DFT results

We ran r2SCAN+rVV10 on an M-phase (P21/c) ZrO₂ (1̄11) film with 6 layers of metal ions and vacuum on both sides (bare, doped with 1 Nb for Zr and 1 N for O per 44 Å² cell, dopants in the middle layers) (remark: not checked against measurements) and found that its ΔE_sol for host + monoclinic NbON → Nb-doped host + monoclinic ZrO₂ is 0.553 eV per Nb and its absolute change on doping in the vacuum-level difference between the two faces is 0.06 eV.